{"formula": "TiIr₂", "sg": "No. 12", "case": "point defect Ag_Ir (next to 7 Ir and 5 Ti), substituted fraction x = 1/24", "xc": "PBEsol", "electronic DOS in a window of about ±0.4 eV centered on the Fermi energy [states/eV per atom]": 0.619}